Computed values

r2SCAN gives an O atom (bonded to 2 In and 1 Ga; to 2 In, 1 Ga and 1 Zn without the defect; 3.29 Å from the defect) at an O vacancy (charge 0; the missing O was bonded to 1 In, 1 Ga and 1 Zn; nearest metals Zn at 1.3 Å, Ga at 2.0 Å, In at 2.4 Å, Ga at 3.2 Å and Ga at 3.5 Å) in amorphous InGaZnO4 (cooled at 270 K/ps) (remark: not checked against measurements; a learned potential made the glass; with the core hole its sign may differ) an initial-state O 1s core-level binding energy shift relative to the O average in the defect-free film of -0.22 eV and an O 1s BE shift (initial state only, same atom, defective minus pristine) of 0.14 eV.